First-principles data

magnesium metatitanate (C2/m, no. 12) / DFT (PBE) / enthalpy of formation -2.91 eV atom⁻¹; vs experiment: MgTiO3 (R-3): formation enthalpy -1573.6 kJ/mol
Ta3Al5 (P4/mmm, no. 123), Si-for-Al substitution (Si_Al) (next to 8 Al and 4 Ta), dopant: Si, 5% / DFT (PBEsol) / density of electronic states g(E) within roughly 0.4 eV on either side of the Fermi level 0.444 states/eV per atom
W4TaMo3 (Pm, no. 6) / PET-OMat-S (machine-learned potential) / enthalpy of formation 0.10 eV atom⁻¹
ilmenite potassium metaantimonate, (10-11) surface, d_slab = 9.1 Å / r2SCAN+D3(BJ) / valence band maximum below the vacuum level 4.91 eV
MoW2O9 (Cmmm, no. 65) / MACE-MPA-0 (machine-learned potential) / ΘD (elastic) 554.7 K
In2Ga4As3P3 (Cm, no. 8) / DFT (LDA) (remark: doubtful: it includes the strain energy of another functional's geometry) / enthalpy of formation -0.28 eV atom⁻¹
Si2GeN4 (P21/m, no. 11), (010) surface, d_slab = 5.9 Å / revPBE / valence band maximum below the vacuum level 5.81 eV
rock-salt lead(II) telluride, (110) surface, d_slab = 4.6 Å / HSE06@PBE / valence band maximum below the vacuum level 5.06 eV; vs experiment: PbTe (Fm-3m): ionisation energy 5 eV (photoemission threshold)
GaAlAsSb (P3m1, no. 156), (11-20) surface, d_slab = 4.2 Å / DFT (PBEsol) / E_vac − E_CBM 3.81 eV
Hg4Te3S (P-43m, no. 215) / DFT (LDA) / highest zone-center phonon frequency of the computed cell 231.6 1/cm / HgTe–HgS mixing energy (F-43m endmembers as reference) 23.29 meV/atom
1T-nickel ditelluride (P-3m1, no. 164) / DFT (PBE) / enthalpy of formation -0.22 eV atom⁻¹; vs experiment: formation enthalpy -21 kcal/mol (298 K)
In3Ga2As5 (Cm, no. 8), neutral In vacancy (V_In) (site 1 of 2), 30-atom simulation cell, with respect to the elemental phases / MACE-MPA-0 (machine-learned potential) / ΔEf 1.97 eV
WC-type molybdenum mononitride / rSCAN / density of electronic states g(E) within roughly 0.4 eV on either side of the Fermi level 0.547 states/eV per atom
rubidium hexafluoroarsenate (R-3, no. 148), (11-20) surface, d_slab = 11.4 Å / PBEsol+D3(BJ) / valence band maximum below the vacuum level 9.36 eV
WSiC2 (P63mc, no. 186), (11-20) surface, d_slab = 4.6 Å / DFT (PBEsol) / E_vac − EF 4.68 eV
In4P2AsSb (Pmm2) / GFN1-xTB (tight binding) / volume per atom 28.6 Å^3/atom